First-principles data

1. In2Ga4AlSb7 (Imm2, No. 44), Te(Sb) defect (next to 1 Ga and 3 In), 1 in 14: LDA (VWN) calculated E_gap (HOMO-LUMO) 0.000 eV
2. NbSnS3Se (P3m1, No. 156), N(S) defect (site 6 of 6), 1 in 18: r2SCAN+D3(BJ)+SOC energy of substitution 1.1 eV
3. SrLaAgSTe2 (Cmcm, No. 63): HSE06 calculated direct band gap 1.984 eV
4. Ca6IrAg5 (Cmmm, No. 65): r2SCAN+D3(BJ)-ATM average DOS within approximately ±0.4 eV of the Fermi level 0.544 states/eV per atom
5. BaSrLaFeO6 (F-43m, No. 216): r²SCAN (remark: not the ground state) electron band mass 1.16 mₑ
6. YRu2GeSi (I4mm, No. 107), (100)-oriented surface, 8.3 Å film: optB88-vdW E_vac − EF 4.6 eV
7. Ba4Mg4Bi2SbAsH4 (Pm, No. 6): r²SCAN mean atomic volume 26 A^3/atom
8. Zr2Fe8SiGe3 (Amm2): r²SCAN magnetic moment 1.4 μB/atom
9. Ti5In3 (Cmmm, No. 65), neutral V(In) defect (next to 4 In and 8 Ti), 32-atom cell: r²SCAN average outward relaxation of the first-neighbor shell around the defect -0.028 angstrom, largest atomic shift in the host crystal 0.088 angstrom
10. Mg2AuAg (Fm-3m), Ca substituting for Mg, 1 in 16: HSE06 average DOS within approximately ±0.4 eV of the Fermi level 0.248 states/eV per atom
11. Sc4Bi2O (I4/mmm, No. 139): PBEsol average DOS within approximately ±0.2 eV of the Fermi level 0.794 states/eV per atom, shear modulus (VRH average) 29.92 GPa, isotropic Young's modulus in the Voigt–Reuss–Hill (VRH) scheme 80.67 GPa, elastic stiffness coefficient c11 153.5 GPa, elastic stiffness coefficient c12 55.89 GPa, elastic stiffness coefficient c13 64.42 GPa
12. InBi2Te4 (R-3m, No. 166), 2D form, 2 layers: SCAN+rVV10 average DOS within approximately ±0.2 eV of the Fermi level 0.456 states/eV per atom
13. CsKMnCl4Br2 (I-4m2, No. 119): PBEsol electron band mass 0.75 mₑ
14. YNi4Sn6 (I-42m, No. 121), (100)-oriented surface, 10.1 Å film: optPBE-vdW E_vac − EF 4.5 eV
15. Hf2ZrV2Se10 (C2/m, No. 12), 2D form, 2 layers: rVV10 calculated bandgap 0.0 eV
16. SrPt4In (F-43m, No. 216), Tl(In) defect, 1 in 4: HSE06 average DOS within approximately ±0.4 eV of the Fermi level 0.275 states/eV per atom
17. InGa4P5 (R3m, No. 160), (11-20)-oriented surface, 5.9 Å film: HSE06 ionization energy 5.8 eV
18. ZrCoNiSn (F-43m): r²SCAN (remark: doubtful: a missing or small moment may come from starting with too little spin, or none) average DOS within approximately ±0.4 eV of the Fermi level 0.899 states/eV per atom
19. WVO4 (Pbcn, No. 60): MACE-MPA-0 (machine-learned potential) (remark: not the ground state; without LO-TO splitting) ω_max(Γ) 584 1/cm
20. PbAl2ZrO6 (R3, No. 146): PBEsol calculated widest gap in the density of states around EF 3.135 eV, calculated E_gap (HOMO-LUMO) 3.135 eV
21. Ru4RhNi (P3m1, No. 156), (11-20)-oriented surface, 5.3 Å film: r²SCAN (remark: doubtful) average nearest-neighbor distance 2.515 angstrom, slab thickness between the outermost nuclei 3.951 angstrom, shortest interatomic contact 2.404 angstrom
22. Fe3CoPd2Ni6 (Pm), Mn substituting for Fe (next to 9 Ni and 3 Pd), 1 in 6: PBEsol average DOS within approximately ±0.4 eV of the Fermi level 0.792 states/eV per atom, spin polarisation near the Fermi level -46.25 %, cell spin magnetic moment 29.83 μB, maximum spin magnetic moment on a single atom 3.332 μB
23. Ru5Rh (R32, No. 155), (10-10)-oriented surface, 8.1 Å film: vdW-DF-C09 (remark: doubtful: it includes the strain energy of another functional's geometry) γ_surf 4.0 J/m²
24. Ta3Mo5C4N4 (Cm, No. 8), B(C) defect (site 3 of 3), 1 in 8: PBEsol average DOS within approximately ±0.4 eV of the Fermi level 0.315 states/eV per atom